According to DD-r²SCAN + one-dimensional multiphonon theory with HSE06 coupling, bismuth at the zinc position in wurtzite ZnO in P6₃mc (spin state with total moment 1 μB for defect charge +2 and 0 μB for defect charge +1) (remark: other routes probably dominate; depends on where the coupling is taken; such values missed their lab check badly, and real capture can be far faster) has a direct multiphonon hole capture cross-section at 300 K, charge state +1 of 7.6e-20 cm². At the HISS + one-dimensional multiphonon theory with HSE06 coupling level, silver at the aluminum position in 2H-AlN (spin state with total moment 1 μB for defect charge -1 and 0 μB for defect charge -2) (remark: from an extrapolated curve; other routes probably dominate; such values missed their lab check badly, and real capture can be far faster) shows a direct multiphonon hole capture cross-section at 300 K, charge state -2 of 2.7e-22 cm². According to DD-r²SCAN + one-dimensional multiphonon theory with HSE06 coupling, iron at the lanthanum position in hexagonal La₂O₃ in P3̄m1 (spin state with total moment 6 μB for defect charge +1 and 5 μB for defect charge 0) (remark: the host also self-traps holes; from an extrapolated curve; such values missed their lab check badly, and real capture can be far faster) has a direct multiphonon hole capture cross-section at 300 K, charge state 0 of 5.8e-15 cm². At the DD-r²SCAN + one-dimensional multiphonon theory with HSE06 coupling level, a substitutional sulfur atom neighboring a substitutional carbon atom in diamond cubic Si in Fd3̄m (spin state with total moment 1 μB for defect charge +1 and 0 μB for defect charge 0) (remark: other routes probably dominate; such values missed their lab check badly, and real capture can be far faster) shows an electron capture cross section by direct multiphonon emission at 300 K for the defect in charge state +1 of 2.3e-21 cm². According to DD-r²SCAN + one-dimensional multiphonon theory with HSE06 coupling, calcium at the gallium position neighboring boron at the gallium position in alpha-GaN (spin state with total moment 1 μB for defect charge 0 and 0 μB for defect charge -1) (remark: such values missed their lab check badly, and real capture can be far faster) has an electron capture cross section by direct multiphonon emission at 300 K for the defect in charge state 0 of 2.1e-23 cm². At the HSE06 + one-dimensional multiphonon theory level, the carbon self-interstitial neighboring the carbon self-interstitial in 4H-SiC in P6₃mc (spin state with total moment 0 μB for defect charge +2 and 1 μB for defect charge +1) (remark: such values missed their lab check badly, and real capture can be far faster) shows a direct multiphonon hole capture cross-section at 300 K, charge state +1 of 1.4e-18 cm², a direct multiphonon hole capture cross-section at 150 K, charge state +1 of 2.4e-19 cm², a direct multiphonon hole capture cross-section at 450 K, charge state +1 of 2.8e-18 cm², a Cp (300 K, direct multiphonon capture, defect charge q = +1 before capture) of 1.2e-11 cm³/s and a local Arrhenius activation energy of the cross-section for capturing a hole at charge +1, near 300 K of 0.05 eV. According to HISS + one-dimensional multiphonon theory with HSE06 coupling, lithium at the aluminum position in alpha-Al₂O₃ in R3̄c (spin state with total moment 1 μB for defect charge -1 and 0 μB for defect charge -2) (remark: the carrier changes its orbital on the way; from an extrapolated curve; near or past the s-wave limit, so it only shows fast capture; such values missed their lab check badly, and real capture can be far faster) has a direct multiphonon hole capture cross-section at 300 K, charge state -2 of 1.8e-13 cm². According to HSE06 + one-dimensional multiphonon theory, an interstitial hydrogen atom neighboring a gallium-on-arsenic antisite defect in ZB GaAs (spin state with total moment 1 μB for defect charge 0 and 0 μB for defect charge -1) (remark: other routes probably dominate; depends on where the coupling is taken; such values missed their lab check badly, and real capture can be far faster) has an electron capture cross section by direct multiphonon emission at 300 K for the defect in charge state 0 of 1.8e-23 cm², an electron capture cross section by direct multiphonon emission at 450 K for the defect in charge state 0 of 2.4e-22 cm², a nonradiative electron capture coefficient at 300 K, direct multiphonon emission, for a center initially in charge state 0 of 8.7e-16 cm³/s and a local Arrhenius activation energy of the electron-capture cross-section σn at about 300 K, trap charge 0 before capture of 0.19 eV. At the r²SCAN + one-dimensional multiphonon theory with HSE06 coupling level, antimony at the gallium position in cubic GaP (spin state with total moment 1 μB for defect charge +1 and 0 μB for defect charge 0) (remark: other routes probably dominate; such values missed their lab check badly, and real capture can be far faster) shows a direct multiphonon hole capture cross-section at 300 K, charge state 0 of 2e-24 cm². According to DD-r²SCAN + one-dimensional multiphonon theory with HSE06 coupling, vanadium at the zirconium position in monoclinic ZrO₂ (spin state with total moment 1 μB for defect charge 0 and 2 μB for defect charge -1) (remark: the carrier changes its orbital on the way; from an extrapolated curve; such values missed their lab check badly, and real capture can be far faster) has an electron capture cross section by direct multiphonon emission at 300 K for the defect in charge state 0 of 4.4e-21 cm². According to r²SCAN + one-dimensional multiphonon theory with HSE06 coupling, interstitial H in 2H-WS2 in P63/mmc (net spin 0 μB at charge +1 and 1 μB at charge 0, in a metastable form at charge +1) (remark: one vibration describes it poorly; from an extrapolated curve; near or past the s-wave limit, so it only shows fast capture; such values missed their lab check badly, and real capture can be far faster) has an electron capture cross section by direct multiphonon emission at 300 K for the defect in charge state +1 of 1.1e-13 cm². According to r²SCAN + one-dimensional multiphonon theory with HSE06 coupling, a missing oxygen atom neighboring nitrogen at the oxygen position in monoclinic HfO₂ (at O sites with 4 Hf neighbors (average 2.20 Å) and 3 Hf neighbors (average 2.08 Å), spin moment 1 μB in the 0 charge state and 0 μB in the -1 charge state, with the -1 charge state in a metastable structure) (remark: such values missed their lab check badly, and real capture can be far faster) has an electron capture cross section by direct multiphonon emission at 300 K for the defect in charge state 0 of 5e-16 cm². At the r²SCAN + one-dimensional multiphonon theory with HSE06 coupling level, nitrogen at the oxygen position in zircon (ZrSiO₄) (net magnetization 1 μB (q = +2), 0 μB (q = +1), metastable geometry for q = +1) (remark: one charge is never the lowest (negative U); the same atoms are lower as another defect; from an extrapolated curve; such values missed their lab check badly, and real capture can be far faster) shows a direct multiphonon hole capture cross-section at 300 K, charge state +1 of 6.8e-19 cm². According to HSE06 + one-dimensional multiphonon theory, Li on Zn's site next to interstitial F in InGaZnO4 in P2/m (with its cations ordered, net spin 4 μB at charge +2 and 3 μB at charge +1) (remark: the same atoms are lower as another defect; the carrier changes its orbital on the way; from an extrapolated curve; other routes probably dominate; such values missed their lab check badly, and real capture can be far faster) has an electron capture cross section by direct multiphonon emission at 300 K for the defect in charge state +2 of 1.4e-20 cm², an electron capture cross section by direct multiphonon emission at 150 K for the defect in charge state +2 of 3.3e-22 cm², an electron capture cross section by direct multiphonon emission at 450 K for the defect in charge state +2 of 1.9e-19 cm², a nonradiative electron capture coefficient at 300 K, direct multiphonon emission, for a center initially in charge state +2 of 3.2e-13 cm³/s and a local Arrhenius activation energy of the electron-capture cross-section σn at about 300 K, trap charge +2 before capture of 0.17 eV. At the DD-r²SCAN + one-dimensional multiphonon theory with HSE06 coupling level, a missing oxygen atom neighboring scandium at the hafnium position in ordered Hf₀.₅Zr₀.₅O₂ in Pc (2Hf+1Zr-coordinated O site (mean 2.11 Å), net spin polarization 0 μB in the +1 charge state and 1 μB in the 0 charge state) (remark: such values missed their lab check badly, and real capture can be far faster) shows an electron capture cross section by direct multiphonon emission at 300 K for the defect in charge state +1 of 3.7e-15 cm². At the r²SCAN + one-dimensional multiphonon theory with HSE06 coupling level, Zn on In's site next to interstitial H in bixbyite In2O3 in Ia-3 (on the In site with 6 O neighbours at a mean 2.19 Å, net spin 1 μB at charge +1 and 0 μB at charge 0, in a metastable form at charge +1) (remark: the host also self-traps holes; from an extrapolated curve; such values missed their lab check badly, and real capture can be far faster) shows a direct multiphonon hole capture cross-section at 300 K, charge state 0 of 1.1e-16 cm². According to HSE06 + one-dimensional multiphonon theory, manganese at the titanium position in tetragonal SrTiO₃ in I4/mcm (spin state with total moment 3 μB for defect charge 0 and 4 μB for defect charge -1) (remark: the carrier changes its orbital on the way; depends on the cell's size; may include a distortion of the host itself; from an extrapolated curve; such values missed their lab check badly, and real capture can be far faster) has an electron capture cross section by direct multiphonon emission at 300 K for the defect in charge state 0 of 3e-16 cm², an electron capture cross section by direct multiphonon emission at 150 K for the defect in charge state 0 of 4.7e-16 cm², an electron capture cross section by direct multiphonon emission at 450 K for the defect in charge state 0 of 2.2e-16 cm², a nonradiative electron capture coefficient at 300 K, direct multiphonon emission, for a center initially in charge state 0 of 3.5e-09 cm³/s and a local Arrhenius activation energy of the electron-capture cross-section σn at about 300 K, trap charge 0 before capture of -0.02 eV. At the r²SCAN + one-dimensional multiphonon theory with HSE06 coupling level, iron at the titanium position in rutile (TiO₂) (spin state with total moment 5 μB for defect charge -1 and 4 μB for defect charge -2) (remark: depends on the cell's size; from an extrapolated curve; such values missed their lab check badly, and real capture can be far faster) shows an electron capture cross section by direct multiphonon emission at 300 K for the defect in charge state -1 of 6.5e-16 cm². According to DD-r²SCAN + one-dimensional multiphonon theory with HSE06 coupling, antimony at the yttrium position in cubic Y₂O₃ in Ia3̄ (Y site with O coordination number 6 and average bond distance 2.28 Å, supercell moment 1 μB for charge -3, 0 μB for charge -4) (remark: it has rearranged away from the named sites; one charge is never the lowest (negative U); the same atoms are lower as another defect; the repulsion is overstated; such values missed their lab check badly, and real capture can be far faster) has an electron capture cross section by direct multiphonon emission at 300 K for the defect in charge state -3 of 6.8e-20 cm². According to HISS + one-dimensional multiphonon theory with HSE06 coupling, selenium at the oxygen position in monoclinic Ga₂O₃ (O site with Ga coordination number 3 and average bond distance 1.91 Å, supercell moment 0 μB for charge +2, 1 μB for charge +1) (remark: a lower electronic state was found; one charge is never the lowest (negative U); one vibration describes it poorly; from an extrapolated curve; other routes probably dominate; such values missed their lab check badly, and real capture can be far faster) has an electron capture cross section by direct multiphonon emission at 300 K for the defect in charge state +2 of 5.8e-15 cm². According to DD-r²SCAN + one-dimensional multiphonon theory with HSE06 coupling, a substitutional titanium atom in cubic diamond (C) (spin state with total moment 0 μB for defect charge 0 and 1 μB for defect charge -1) (remark: from an extrapolated curve; depends on where the coupling is taken; such values missed their lab check badly, and real capture can be far faster) has an electron capture cross section by direct multiphonon emission at 300 K for the defect in charge state 0 of 3.7e-19 cm². At the r²SCAN + one-dimensional multiphonon theory with HSE06 coupling level, C on Si's site next to Hf on Si's site in β-Si3N4 in P63/m (net spin 0 μB at charge -2 and 1 μB at charge -3) (remark: it has rearranged away from the named sites; the repulsion is overstated; such values missed their lab check badly, and real capture can be far faster) shows an electron capture cross section by direct multiphonon emission at 300 K for the defect in charge state -2 of 5.5e-20 cm². According to HISS + one-dimensional multiphonon theory with HSE06 coupling, nitrogen at the sulfur position in zinc-blende ZnS in F4̄3m (spin state with total moment 1 μB for defect charge +2 and 0 μB for defect charge +1) (remark: it has rearranged away from the named sites; the carrier changes its orbital on the way; such values missed their lab check badly, and real capture can be far faster) has a direct multiphonon hole capture cross-section at 300 K, charge state +1 of 2.1e-19 cm².